First-principles data

Q: What does r2SCAN+rVV10 give for Sb_2 on TiN(111):O, with O in all sites of the next N layer (lowest-energy 2D structure, lying flat) (remark: an idealized termination)?
A: The shortest Sb-Sb internuclear distance in the cluster is 2.68 Å, the closest contact with a surface O atom is 2.05 Å, the net atomic charge summed over the cluster, Bader method is 1.28 e, the net spin magnetization of the cluster by Hirshfeld partitioning is 0.0 Bohr magnetons and the energy to detach the cluster from the support with its shape held frozen (positive if bound) is 0.78 eV.